DFT results

1. α-Al$_2$O$_3$, substitutional Sn impurity at the Al site (SnAl), charge 0, spin 1/2, about C3 symmetry, nucleus: O with 4 Al at 1.82 to 2.00 Å, 4.21 Å from the atom with the most spin, mean of 3 alike: HSE06 (remark: this charge is never the stable one; the sign means little, as η is near 1) ¹⁷O C$_Q$ -2.16 MHz, nuclear quadrupole coupling asymmetry η 0.99
2. monoclinic HfO$_2$ (#14), interstitial Ru atom (Ru$_{i}$), charge +1, spin 1/2, about Ci symmetry, nucleus: O with 4 Hf at 2.15 to 2.28 Å, 2.67 Å from the atom with the most spin, mean of 2 alike: PBEsol on HSE06 geometries (remark: the sign means little, as η is near 1) ¹⁷O C$_Q$ 1.19 MHz
3. alpha-quartz SiO$_2$, complex formed by a substitutional P impurity at the Si site and an interstitial H atom (P$_{Si}$–H$_{i}$), charge +1, spin 1/2, about C1 symmetry, nucleus: O with 1 P at 1.55 Å and 1 Si at 1.68 Å, 1.55 Å from the atom with the most spin: r²SCAN on HSE06 geometries (remark: this charge is never the stable one) ¹⁷O C$_Q$ -6.38 MHz, net spin within the atom's Voronoi cell 0.104 electrons
4. HfZrO4 (Pc), F on O's site next to interstitial H, polar orthorhombic phase, Hf and Zr in alternate (001) planes, charge -1, spin 1/2, on the O site with 1 Hf and 2 Zr at a mean 2.11 Å, about C1 symmetry, nucleus: O with 2 Zr at 2.06 to 2.17 Å and 1 Hf at 2.11 Å, 3.71 Å from the atom with the most spin: r²SCAN on HSE06 geometries (remark: this charge is never the stable one) ¹⁷O C$_Q$ 1.39 MHz, net spin within the atom's Voronoi cell 0.039 electrons